First-principles data

RPBE run on Al_2/C54-TiSi2(001) (bare), lowest-energy geometry found, no chemical reaction with the support (remark: the same calculation in r2SCAN+rVV10 missed its lab check; the thin slab distorts; the surface is metastable, as it has a lower form) finished: energy per atom relative to the bulk metal = 0.09 eV, binding energy per atom against free atoms (positive if bound) = 3.07 eV
r2SCAN+rVV10 run on a 4-atom Zn cluster on α-cristobalite SiO2(101) with 2.4 OSiMe3 and 2.4 OH per nm², lowest form found, unreacted with the surface (remark: this method missed its lab check) finished: energy per atom relative to the bulk metal = 1.24 eV, binding energy per atom against free atoms (positive if bound) = 0.45 eV, energy to split into adsorbed clusters of 2 and 2 atoms = 0.84 eV